{"compound": "Cu₂TaTiGe₄", "space_group": "P4mm", "system": "neutral point defect V_Ta, 32 atoms per supercell", "method": "DFT-LDA", "density of states within about 0.4 eV of the Fermi level [states/eV per atom]": 0.382}
{"compound": "V2WSi2", "system": "(100) film, about 10 Å thick (on the ordered crystal's own axes), with Ta for the outermost V", "method": "MS0", "density of states within about 0.2 eV of the Fermi level [states/eV per atom]": 0.569}
{"compound": "Zr5TaSb2", "space_group": "C2/c", "system": "Pb substituting for Sb, 1 in 8", "method": "r2SCAN+SOC", "density of states within about 0.4 eV of the Fermi level [states/eV per atom]": 0.779}
{"compound": "GaAlCaBa₂P₄", "space_group": "Cm", "method": "WC", "remark": "doubtful: it includes the strain energy of another functional's geometry", "energy of formation [eV per atom]": -0.95}
{"compound": "(0 0 1)-oriented AlGaP₂ surface", "space_group": "P2/m", "system": "6.5-Å-thick slab", "method": "HSE06 hybrid DFT", "ionization potential [eV]": 6.06}
{"compound": "(112̄0)-oriented PtMg₂Sr surface", "space_group": "R3m", "system": "11.5-Å-thick slab", "method": "HSE06 hybrid DFT", "work function [eV]": 3.16}
{"compound": "(101̄0)-oriented Ga₄Cu₂NiSr surface", "space_group": "R3̄m", "system": "3.6-Å-thick slab", "method": "HSE06 hybrid DFT", "density of states within about 0.2 eV of the Fermi level [states/eV per atom]": 0.301}
{"compound": "(1 1 0)-oriented GaNiTa surface", "space_group": "I4mm", "system": "12.1-Å-thick slab", "method": "HSE06 hybrid DFT", "work function [eV]": 4.37}